Simulation summary

| formula | space group | theory | result |
|---|---|---|---|
| TiCuP | Pnma | anisotropic Eliashberg theory in r²SCAN | superconducting transition temperature from anisotropic Eliashberg theory with the r2SCAN functional 0.0 K |
| Hg2P2Se6 | R-3 | a calculation of effective masses (r²SCAN on HSE06+D3's structure, without spin-orbit coupling) | abs(Ev↑ − Ev↓) 0.00 eV |
| CsPb2S2F | Cm | r2SCAN | energy above the lowest-energy combination of other phases 28 meV/atom |
| LaZnAsTe | R3m | r²SCAN+rVV10 | density 5.74 g/cm³; energy above the lowest-energy combination of other phases 223 meV/atom; cohesion energy 3.85 eV/atom |
| Na6MgO4 | P63mc | r2SCAN | pressure dependence of the mean index of refraction d⟨n⟩/dP -4.31 10⁻³ per GPa; stress-optical constant C_max 2.73 per TPa; largest longitudinal-mode acousto-optic figure of merit 1.07 10⁻¹⁵ s³/kg; highest value of the Brillouin figure n⁷p²/(ρv) 30.3 10⁻⁹ m² s/kg |
| Ti4C3O | Pm-3m | r2SCAN | E_f -1.47 eV/atom |
| SrNiN | P42/mmc | r²SCAN with the coupling to phonons | γ (r2SCAN) 3.13 mJ/(mol K²) |
| CsRbPb2Br6 | Pm | r2SCAN | average volume per atom 40.1 Å³/atom |